First-principles data

* isolated neutral Se–Te diatomic system, lowest electronic state found, spin-unrestricted: scalar-relativistic r2SCAN (remark: spin-contaminated, so the true ground state's may differ) number of unpaired electrons (n_α − n_β) at r = 0.35 Å 0.00, number of unpaired electrons (n_α − n_β) at r = 0.4 Å 0.00
* isolated neutral S–Hg diatomic system, lowest electronic state found, spin-unrestricted: scalar-relativistic r2SCAN number of unpaired electrons (n_α − n_β) at r = 0.3 Å 0.00, number of unpaired electrons (n_α − n_β) at r = 0.35 Å 0.00, number of unpaired electrons (n_α − n_β) at r = 0.4 Å 0.00, number of unpaired electrons (n_α − n_β) at r = 0.45 Å 0.00, number of unpaired electrons (n_α − n_β) at r = 0.5 Å 0.00, number of unpaired electrons (n_α − n_β) at r = 0.8 Å 0.00
* an isolated pair of neutral Mn and La atoms, lowest electronic state found, spin-unrestricted: scalar-relativistic MP2 (remark: less sure, as one determinant describes the pair poorly; unlike r2SCAN's) number of unpaired electrons (n_α − n_β) at r = 1.8 Å 0.00, number of unpaired electrons (n_α − n_β) at r = 2 Å 0.00
* an isolated pair of neutral Si and Ru atoms, lowest electronic state found, spin-unrestricted: scalar-relativistic r2SCAN number of unpaired electrons (n_α − n_β) at r = 1.8 Å 2, number of unpaired electrons (n_α − n_β) at r = 2 Å 2
* an isolated pair of neutral Na and Mn atoms, lowest electronic state found, spin-unrestricted: scalar-relativistic ωB97M-V (remark: unlike r2SCAN's) number of unpaired electrons (n_α − n_β) at r = 0.3 Å 0.00, number of unpaired electrons (n_α − n_β) at r = 1.2 Å 2, number of unpaired electrons (n_α − n_β) at r = 1.3 Å 2, number of unpaired electrons (n_α − n_β) at r = 2.4 Å 6
* isolated neutral S–Cs diatomic system, lowest electronic state found, spin-unrestricted: scalar-relativistic Hartree-Fock (remark: unlike r2SCAN's) number of unpaired electrons (n_α − n_β) at r = 0.25 Å 5, number of unpaired electrons (n_α − n_β) at r = 0.4 Å 3, number of unpaired electrons (n_α − n_β) at r = 0.45 Å 3, number of unpaired electrons (n_α − n_β) at r = 0.6 Å 3
* isolated neutral Ge–In diatomic system, lowest electronic state found, spin-unrestricted: scalar-relativistic r2SCAN number of unpaired electrons (n_α − n_β) at r = 1.5 Å 1, number of unpaired electrons (n_α − n_β) at r = 1.6 Å 1, number of unpaired electrons (n_α − n_β) at r = 1.8 Å 1, number of unpaired electrons (n_α − n_β) at r = 2 Å 3, number of unpaired electrons (n_α − n_β) at r = 2.2 Å 3, number of unpaired electrons (n_α − n_β) at r = 2.4 Å 3
* an isolated pair of neutral Mo atoms, lowest electronic state found, spin-unrestricted: scalar-relativistic Hartree-Fock (remark: unlike r2SCAN's) number of unpaired electrons (n_α − n_β) at r = 0.45 Å 4, number of unpaired electrons (n_α − n_β) at r = 0.6 Å 0.00, number of unpaired electrons (n_α − n_β) at r = 0.7 Å 0.00
* isolated neutral Co–Cs diatomic system, lowest electronic state found, spin-unrestricted: scalar-relativistic CCSD(T) (remark: unlike r2SCAN's) number of unpaired electrons (n_α − n_β) at r = 0.5 Å 2, number of unpaired electrons (n_α − n_β) at r = 0.6 Å 0.00
* an isolated pair of neutral Na and Zr atoms, lowest electronic state found, spin-unrestricted: scalar-relativistic r2SCAN (remark: spin-contaminated, so the true ground state's may differ) number of unpaired electrons (n_α − n_β) at r = 2.6 Å 3, number of unpaired electrons (n_α − n_β) at r = 2.8 Å 3
* isolated neutral Ge–Tl diatomic system, lowest electronic state found, spin-unrestricted: scalar-relativistic r2SCAN number of unpaired electrons (n_α − n_β) at r = 1.5 Å 1, number of unpaired electrons (n_α − n_β) at r = 1.6 Å 1, number of unpaired electrons (n_α − n_β) at r = 1.8 Å 1, number of unpaired electrons (n_α − n_β) at r = 2 Å 3, number of unpaired electrons (n_α − n_β) at r = 2.2 Å 3, number of unpaired electrons (n_α − n_β) at r = 2.4 Å 3
* system of two uncharged Co atoms in free space, lowest electronic state found, spin-unrestricted: scalar-relativistic r2SCAN number of unpaired electrons (n_α − n_β) at r = 0.7 Å 2, number of unpaired electrons (n_α − n_β) at r = 0.8 Å 2, number of unpaired electrons (n_α − n_β) at r = 0.9 Å 2, number of unpaired electrons (n_α − n_β) at r = 1 Å 2, number of unpaired electrons (n_α − n_β) at r = 1.1 Å 2, number of unpaired electrons (n_α − n_β) at r = 1.2 Å 2
* isolated neutral Rh–Hf diatomic system, lowest electronic state found, spin-unrestricted: scalar-relativistic r2SCAN number of unpaired electrons (n_α − n_β) at r = 0.8 Å 3, number of unpaired electrons (n_α − n_β) at r = 1 Å 1, number of unpaired electrons (n_α − n_β) at r = 1.1 Å 1, number of unpaired electrons (n_α − n_β) at r = 1.3 Å 1, number of unpaired electrons (n_α − n_β) at r = 1.4 Å 1, number of unpaired electrons (n_α − n_β) at r = 1.5 Å 1
* isolated neutral Li–Re diatomic system, lowest electronic state found, spin-unrestricted: scalar-relativistic PBE0 (remark: unlike r2SCAN's) number of unpaired electrons (n_α − n_β) at r = 0.9 Å 2, number of unpaired electrons (n_α − n_β) at r = 1 Å 2, number of unpaired electrons (n_α − n_β) at r = 1.5 Å 4
* isolated neutral Be–K diatomic system, lowest electronic state found, spin-unrestricted: scalar-relativistic r2SCAN number of unpaired electrons (n_α − n_β) at r = 1.3 Å 3, number of unpaired electrons (n_α − n_β) at r = 1.4 Å 3, number of unpaired electrons (n_α − n_β) at r = 1.5 Å 3, number of unpaired electrons (n_α − n_β) at r = 1.6 Å 3, number of unpaired electrons (n_α − n_β) at r = 1.8 Å 1, number of unpaired electrons (n_α − n_β) at r = 2 Å 1
* isolated neutral Ca–Bi diatomic system, lowest electronic state found, spin-unrestricted: scalar-relativistic r2SCAN number of unpaired electrons (n_α − n_β) at r = 2.2 Å 1, number of unpaired electrons (n_α − n_β) at r = 2.4 Å 1, number of unpaired electrons (n_α − n_β) at r = 2.6 Å 1
* isolated neutral Br–Ru diatomic system, lowest electronic state found, spin-unrestricted: scalar-relativistic r2SCAN number of unpaired electrons (n_α − n_β) at r = 0.7 Å 1, number of unpaired electrons (n_α − n_β) at r = 0.8 Å 1, number of unpaired electrons (n_α − n_β) at r = 0.9 Å 1, number of unpaired electrons (n_α − n_β) at r = 1 Å 3, number of unpaired electrons (n_α − n_β) at r = 1.1 Å 3, number of unpaired electrons (n_α − n_β) at r = 1.2 Å 3
* isolated neutral Li–Au diatomic system, lowest electronic state found, spin-unrestricted: scalar-relativistic r2SCAN number of unpaired electrons (n_α − n_β) at r = 0.125 Å 2, number of unpaired electrons (n_α − n_β) at r = 0.15 Å 2, number of unpaired electrons (n_α − n_β) at r = 0.2 Å 2, number of unpaired electrons (n_α − n_β) at r = 0.25 Å 2, number of unpaired electrons (n_α − n_β) at r = 0.3 Å 2, number of unpaired electrons (n_α − n_β) at r = 0.35 Å 0.00
* isolated neutral Tc–Cs diatomic system, lowest electronic state found, spin-unrestricted: scalar-relativistic LDA (remark: unlike r2SCAN's) number of unpaired electrons (n_α − n_β) at r = 0.5 Å 2, number of unpaired electrons (n_α − n_β) at r = 1.8 Å 2, number of unpaired electrons (n_α − n_β) at r = 2 Å 2, number of unpaired electrons (n_α − n_β) at r = 2.4 Å 2
* isolated neutral N–Si diatomic system, lowest electronic state found, spin-unrestricted: scalar-relativistic r2SCAN (remark: the basis may hold a barely bound electron too tightly) number of unpaired electrons (n_α − n_β) at r = 0.15 Å 1
* isolated neutral B–Zn diatomic system, lowest electronic state found, spin-unrestricted: scalar-relativistic LDA (remark: unlike r2SCAN's) number of unpaired electrons (n_α − n_β) at r = 1.5 Å 1, number of unpaired electrons (n_α − n_β) at r = 1.6 Å 1
* isolated neutral K–Ag diatomic system, lowest electronic state found, spin-unrestricted: scalar-relativistic LDA (remark: unlike r2SCAN's) number of unpaired electrons (n_α − n_β) at r = 0.4 Å 2, number of unpaired electrons (n_α − n_β) at r = 0.45 Å 2
* isolated neutral Cl–Rh diatomic system, lowest electronic state found, spin-unrestricted: scalar-relativistic PBE0 (remark: unlike r2SCAN's) number of unpaired electrons (n_α − n_β) at r = 0.35 Å 0.00
* isolated neutral Zr–Ba diatomic system, lowest electronic state found, spin-unrestricted: scalar-relativistic CCSD(T) (remark: unlike r2SCAN's) number of unpaired electrons (n_α − n_β) at r = 2 Å 0.00, number of unpaired electrons (n_α − n_β) at r = 2.2 Å 0.00